reaction MoOF4(g) + 3 CO(g) → Mo(s) + 2 CF2O(g) + CO2(g) by rev-vdW-DF2 (remark: this method missed its lab check, putting depositions too far uphill) -> electronic energy of reaction 0.50 eV, reaction free energy at 200 °C with each gas at 1 bar 1.58 eV, reaction free energy at 300 °C with each gas at 1 bar 1.77 eV, reaction free energy at 400 °C with each gas at 1 bar 1.96 eV